Computed values

| formula | space group | case | functional | mean radial shift ⟨Δr⟩ of the defect's first neighbours (negative if inward) [angstrom] | maximum displacement of a host atom from its unrelaxed position [angstrom] |
|---|---|---|---|---|---|
| Ag4SeTe | Pc | neutral Ag vacancy (site 1 of 4), 24-atom cell | DFT-PBEsol | -0.092 | 0.343 |